orthorhombic BeSiN2 [Pna2_1] (ion: Li, by: interstitial, directions: 1) was studied in a search for hops corrected in HSE06 (with a learned potential, which alone relaxed some or all structures), where its lithium interstitial migration energy along the most favorable pathway (HSE06) equals 1.265 eV.